Simulation summary

Task: estimate the LAK on r²SCAN geometries result for an O atom (bonded to 1 In, 1 Ga and 1 Zn; 3.12 Å from the defect) at an O vacancy (charge 0; the missing O was bonded to 1 In and 3 Zn; nearest metals Zn at 1.6 Å, In at 1.7 Å, Zn at 1.8 Å, Zn at 2.8 Å and Zn at 3.3 Å) in non-crystalline InGaZnO$_{4}$ (remark: such values missed their lab check; a learned potential made the glass; includes a lasting rearrangement of the glass).
Answer: ¹⁷O NMR quadrupolar coupling parameter C_Q 3.14 MHz